Nb2Mn3Os (P63/mmc) / r2SCAN+rVV10 / E_form -0.2 eV atom⁻¹
monoclinic Ag2HgS3SiTe (Cm) / r2SCAN+rVV10 / bulk modulus K 50 GPa
orthorhombic Mn3PtTi4 (Pmmm), (111) slab / r2SCAN meta-GGA / surface energy γ 2.0 J m-2
hexagonal NaO4PSr (P61) / r2SCAN meta-GGA / ρ 3.50 g/cm³ / energy relative to competing phases 33 meV/atom / cohesive energy 5.35 eV atom⁻¹
CaY2Te4 (P2/m) / the RPA on the volume (on r2SCAN's orbitals) / equilibrium volume V_0 within the random phase approximation (RPA) 34.01 Å3/atom
orthorhombic CrO4V / spin-polarised G₀W₀@HSE06 (with r2SCAN+U's spin-orbit coupling added) / exchange splitting of the conduction band minimum from G0W0 on top of HSE06 including spin-orbit coupling 0.00 eV / QP band gap E_g (G0W0/HSE06, with SOC) 4.17 eV / offset of the lowest unoccupied d level above the conduction band edge from HSE06-based G₀W₀ including spin-orbit coupling 0.00 eV
trigonal BiIn2Se (P-3m1), (10-12) slab / r2SCAN+rVV10 / surface energy γ 0.5 J m-2
MnFeGa2 (P4/mmm), (221) surface / r2SCAN meta-GGA / vacuum work function 4.3 eV
CaSnF6 (Fm-3m) / r2SCAN meta-GGA / bulk modulus K 62 GPa
tetragonal AlSb2Ti4 (I4/mcm) / r2SCAN meta-GGA / E_form -0.5 eV atom⁻¹
tetragonal Fe4Ni (I4/m), (001) slab / r2SCAN meta-GGA / vacuum work function 3.9 eV
triclinic GeS3Tl2 (P-1) / HSE06 hybrid DFT / theoretical E_gap 2.2 eV [experiment: band gap = 2.3 eV]
monoclinic CuHf3Si3 (C2/m) / r2SCAN meta-GGA / bulk modulus K 163 GPa
monoclinic B3O6Sb (C2) / r2SCAN+rVV10 / ρ 3.89 g/cm³ / energy relative to competing phases -23 meV/atom / cohesive energy 6.20 eV atom⁻¹
hexagonal CuS7SnTb3 (P63) / HSE06 hybrid DFT (remark: 4f levels left out) / theoretical direct band gap 2.56 eV
orthorhombic CPV3 (Cmcm) / r2SCAN meta-GGA / elastic shear modulus 127 GPa / Young's modulus 323 GPa